Task: estimate the DFT-r2SCAN result for TaSi2 in P6222 (C40 structure, in tension along [0001], other stresses relaxed).
Answer: relative change in volume ΔV/V_0 under 15% tensile strain 9.6 %

Q: What does DFT-HSE06 give for a-InGaZnO (In:Ga:Zn = 1:1:2) with one O atom replaced by Cl (remark: a learned potential made the glass; not checked against measurements)?
A: The site-to-site standard deviation of the oxygen vacancy filling energy (from ½Cl2, charge +2 → +1, E_F at the conduction band minimum) is 0.82 eV.

Task: estimate the TASK on r2SCAN geometries result for AlAs (space group F-43m) doped with Se to 1.4×10²¹ cm⁻³ (6.25% substitution of As) (without spin-orbit coupling, periodic arrangement of neutral dopant atoms, undoped bulk r2SCAN cell dimensions) (remark: not checked against measurements).
Answer: number of free electrons per dopant atom 1

Task: estimate the ωB97X-D3(BJ) result for the gas-phase insertion MoH2(EtCp)2 + SiH2 → MoH(EtCp)2(SiH3).
Answer: Mo–H interatomic distance for the bond that reacts in the first reactant 1.67 Å, first-reactant Mayer bond order for the Mo–H bond that undergoes reaction 0.84 and Mo partial charge in the first reactant (Hirshfeld scheme) 0.35 e

Q: What does DFT-PBEsol give for (100) cleavage through a layer of interstitial H in elemental iron in #229 (H at the cleaved surface after relaxation, H areal density 3.22 nm⁻², i.e. 1 per 4 in-plane primitive cells, uncharged cell, interlayer spacing 1.39 Å at the cut)?
A: The Bader charge on H is -0.37 e, the d_min(H-Fe) is 1.732 Å, the z(H) − z(topmost host atom) is 0.37 Å and the μ(H) is 0.02 Bohr magnetons.

Task: estimate the B3LYP-D4/C-PCM result for the fourth intermediate in the aqueous cleavage of the Ge-O bond of Ge(OH)3-OGe(OH)3 (a cluster model of GeO2) by oxalic acid (3 further explicit waters, etchant at 1 mol/L, associative path; at this point: adduct).
Answer: Ge–O distance to the leaving group 1.963 Å

Q: What does RPBE//rev-vdW-DF2 give for the dissociation of adsorbed CCHCHCCHC into adsorbed CHCHCCHC and adsorbed carbon on the Mo/Si-terminated tetragonal MoSi2(110) surface (remark: not checked against measurements)?
A: The ΔE of reaction with adsorbates at infinite separation is 0.61 eV.

Task: estimate the LAK with a full core hole on r2SCAN geometries result for an O atom (neighbours Ga at 1.81 Å (which has 4 O), Zn at 2.01 Å (3 O), In at 2.43 Å (6 O), In at 2.51 Å (6 O); 3.15 Å from the defect) at an O vacancy (charge 0; the missing O was bonded to 3 In and 1 Zn; nearest metals In at 1.7 Å, Zn at 1.8 Å, In at 2.1 Å, In at 2.6 Å and Zn at 3.5 Å) in amorphous In-Ga-Zn oxide (In:Ga:Zn = 2:1:2) (remark: such values missed their lab check; a learned potential made the glass).
Answer: O K-edge XAS onset shift vs. the same atom in the defect-free structure -0.27 eV and O K-edge XAS centroid shift vs. the same atom in the defect-free structure -0.40 eV

Task: estimate the HSE06 (partly with r2SCAN force constants) + T-matrix and Boltzmann transport result for a tantalum-on-gallium substitution (TaGa) in gallium monoarsenide (charge state +2, free-carrier scattering neglected, defect concentration 1 × 10²⁰ cm⁻³) (remark: the same calculation in r2SCAN missed its lab check on dopants that give free carriers; the defect's scattering is probably a little low; from a small supercell, whose images affect the defect strongly).
Answer: κ_L (300 K, defect IFC perturbation only) 25.7 W/mK

Q: What does HSE06 + a hydrogenic model with r2SCAN's band mass give for a beryllium-on-antimony substitution (BeSb) in rhombohedral diantimony tritelluride in #166 (remark: an unsure finite-size correction; spin-orbit coupling matters here, and is left out; this method missed its lab check)?
A: The acceptor level (0/-) above E_v is 0.00 eV and the acceptor level (0/-) below E_c is 0.47 eV.

Task: estimate the binary-encounter-Bethe (BEB) theory on G0W0 levels//ωB97X-D3(BJ) result for gaseous SnMe2(OMe)2 (name: dimethoxodimethyltin) (remark: not checked against measurements).
Answer: ⟨σ_ion v⟩ for Maxwellian electrons at kT_e = 2 eV 4.1e-16 m³/s, ⟨σ_ion v⟩ for Maxwellian electrons at kT_e = 3 eV 3.6e-15 m³/s, ⟨σ_ion v⟩ for Maxwellian electrons at kT_e = 5 eV 2.5e-14 m³/s and ⟨σ_ion v⟩ for Maxwellian electrons at kT_e = 10 eV 1.3e-13 m³/s

Task: estimate the LAK ΔSCF on r2SCAN geometries result for an O atom (of a hydroxyl; neighbours Zn at 2.01 Å (which has 5 O), Zn at 2.01 Å (4 O), Zn at 2.02 Å (4 O); H at 0.971 Å; 0.97 Å from the defect) at interstitial H (charge +1; as a hydroxyl; nearest metals Zn at 2.2 Å, Zn at 2.4 Å, Zn at 2.4 Å, Zn at 2.5 Å and Zn at 3.2 Å) in amorphous In-Ga-Zn oxide (In:Ga:Zn = 2:1:3) (remark: a learned potential made the glass; includes a lasting rearrangement of the glass; without the cell's charged background, about 0.2 eV higher per unit of positive charge).
Answer: O 1s core-level binding energy shift relative to the O average in the defect-free film 1.54 eV

Q: What does r2SCAN+rVV10 give for a shorted capacitor of polar (Pca21) Hf0.5Zr0.5O2 (111) between Ir(111) electrodes (6 cation planes thick, ordered alloy, fcc Ir strained to fit the film, abrupt single-domain model, polarization counted from cubic fluorite, with 1/2 O added for each outermost cation at its top interface, polarized away from the top interface) (remark: the same calculation in HSE06 missed its lab check)?
A: The Schottky barrier for electrons Φ_Bn (P away from the contact) is 2.92 eV, the electron Schottky barrier height with polarization pointing toward the interface is 2.31 eV, the Schottky barrier for holes Φ_Bp (P away from the contact) is 1.64 eV and the p-type SBH (polarization into the interface) is 2.25 eV.

Q: What does r2SCAN+rVV10 give for a lone antimony adatom on otherwise adsorbate-free β-Si3N4(0001) (non-reacted adsorption configuration) (remark: this method missed its lab check; the surface is metastable, as it has a lower form)?
A: The binding energy relative to the free atom (positive = bound) is 3.07 eV.

Task: estimate the DFT-HSE06 result for an iridium-on-gallium substitution (IrGa) in gallium mononitride (ground-state structure at each charge state q) (remark: a doubtful electronic state; not checked against measurements).
Answer: change in defect formation energy at -1.5% volumetric strain under hydrostatic deformation, charge state +1, Fermi level at the VBM 73 meV, change in defect formation energy at +1.5% volumetric strain under hydrostatic deformation, charge state +1, Fermi level at the VBM -70 meV, formation enthalpy change of the defect in charge state +1 with +2% equibiaxial strain in the (001) plane, Fermi energy at the valence-band edge -173 meV, formation enthalpy change of the defect in charge state +1 with uniaxial loading along [100] to -1% strain, preferred orientation, Fermi energy at the valence-band edge 46 meV and formation enthalpy change of the defect in charge state +1 with uniaxial loading along [100] to +1% strain, preferred orientation, Fermi energy at the valence-band edge -59 meV

Task: estimate the r2SCAN ΔSCF result for a Zn atom (neighbours O at 1.85, 1.97, 2.05 and 2.29 Å; nearest metal Zn at 2.67 Å; 2.03 Å from the defect) at an O vacancy (charge +2; the missing O was bonded to 4 Zn; nearest metals Zn at 1.9 Å, Zn at 2.0 Å, Zn at 2.1 Å, Zn at 2.9 Å and Zn at 3.3 Å) in non-crystalline In-Zn oxide of metal composition In:Zn = 1:5 (remark: not checked against measurements; a learned potential made the glass; without the cell's charged background, about 0.2 eV higher per unit of positive charge).
Answer: Zn 2p core-level binding energy shift relative to the Zn average in the defect-free film 0.45 eV

Q: What does DFT-r2SCAN give for interstitial F at the Σ3 (111)[1-10] symmetric tilt grain boundary in CsCl-type IrAl (most stable site, one solute atom per 0.62 nm²)?
A: The Voronoi polyhedral volume of the F solute atom is 15.9 Å³.

Q: What does binary-encounter-Bethe (BEB) theory on Hartree-Fock orbitals with an ωB97M-V threshold give for gaseous InMe2(NEt2) (name: (diethylamido)dimethylindium) (remark: this method missed its lab check)?
A: The peak electron-impact total ionization cross section (TICS) is 23.4 Å².

Q: What does DD-PBE0 on HSE06 geometries give for a tantalum–zirconium defect pair (TaHf–ZrHf) in monoclinic hafnium(IV) oxide in #14 (charge -1, spin 1, about C1 symmetry, nucleus: Zr with 7 O at 2.06 to 2.29 Å, part of the defect, 3.33 Å from the atom with the most spin) (remark: hardly checked against measurements for such a metal; the isotropic part is numerically unsure by about 3 MHz; the isotropic part lacks core polarization)?
A: The ⁹¹Zr isotropic hyperfine coupling constant is 5.29 MHz.

Q: What does DFT-r2SCAN give for an In atom (bonded to 6 O; 3.98 Å from the defect) at interstitial H (charge -1; as H on metal; nearest metals Zn at 1.7 Å, Zn at 1.7 Å, Ga at 2.6 Å, Ga at 3.0 Å and Zn at 3.6 Å) in amorphous In-Ga-Zn oxide (In:Ga:Zn = 1:3:2) (remark: not checked against measurements; a learned potential made the glass; usually not the lowest form at this charge; without the cell's charged background, about 0.2 eV higher per unit of positive charge; with the core hole its sign may differ)?
A: The initial-state indium 1s core-electron binding energy minus its mean value in the film without defects is -0.15 eV and the initial-state contribution to the In 1s binding energy shift, referenced to the same atom with no defect present is 0.08 eV.

Q: What does PBEsol on r2SCAN geometries give for vacancy-mediated iron diffusion in rhodium aluminide in #221 (Al sublattice, paired with V_Al, rich limits at the elemental references or the onset of spontaneous vacancy formation, other compounds not considered) (remark: the same calculation in r2SCAN missed its lab check; diffusion in real samples may be far faster)?
A: The Rh-rich activation energy for diffusion via equilibrium vacancies is 2.75 eV and the Al-rich activation energy for diffusion via equilibrium vacancies is 4.69 eV.

Task: estimate the PBEsol + Boltzmann transport result for fluorite PtAl2(110) with 8.1 O atoms per nm², deposited at random and annealed (averaged over 2 independent structures, in-plane cell area 148 Å²) (remark: the same calculation in r2SCAN missed its lab check on pure metals).
Answer: 1 - p (0 for a specular surface) 0.850, direction-averaged (ρ − ρ_bulk)·d per surface of a thick film 12.32 μΩ cm nm, excess resistivity × film thickness per surface, thick-film limit, for current flow along [1-10] 11.17 μΩ cm nm and excess resistivity × film thickness per surface, thick-film limit, for current flow along [001] 13.48 μΩ cm nm

Task: estimate the RPBE on rescaled r2SCAN geometries result for the substitutional-interstitial Ir-N pair (Ir on the Cu site) in copper in #225 (4.07 Å pair in a 108-site cell, 1 host atom common to both first shells, N–Cu coordination number 6) (remark: not checked against measurements; may not be converged with the k-mesh).
Answer: pair binding energy (positive when binding is favorable) 0.011 eV

Task: estimate the DFT-PBEsol result for diffusion of C along the Cu(111)–α-Al2O3(0001) coincidence boundary, Al2O3 being Al-terminated (13:4 supercell match, relative rotation 13.9°, with the strain (-4.2% and -4.2%) applied to Al2O3) (remark: the same calculation in r2SCAN missed its lab check; an idealized interface; the cell's two interfaces act on each other across the thin layer).
Answer: energy difference between substitutional C and the most stable state of C there 0.18 eV and relative energy of interstitial C, referenced to the most stable C state there 0.00 eV